Calculations on the reaction Ge-O-H* + Sn(NMe2)4 → Ge-O-Sn(NMe2)3* + HNMe2 (next cycle's ligand exchange; following O-H* + GeCl4 → O-GeCl3* + HCl and then O-GeCl3* + H2O → O-GeCl2(OH)* + HCl and then O-GeCl2(OH)* + H2O → O-GeCl(OH)2* + HCl and then O-GeCl(OH)2* + H2O → O-Ge(OH)3* + HCl; the grafted Ge is bonded to one O of the surface) on α-cristobalite SiO2(101) with 4.9 single silanols per nm² (1.63 nm² cell) with r²SCAN+rVV10 (remark: this method missed its lab check on barriers; a lower path may exist) yield an E(TS) − E(adsorbed reactants) of 0.40 eV, an ETS relative to the separated reactants of -1.25 eV, an activation barrier for the reverse reaction, starting from the adsorbed products of 0.82 eV and an overall Ea (max. rise from any state to a later state, incl. desorption) of 0.91 eV.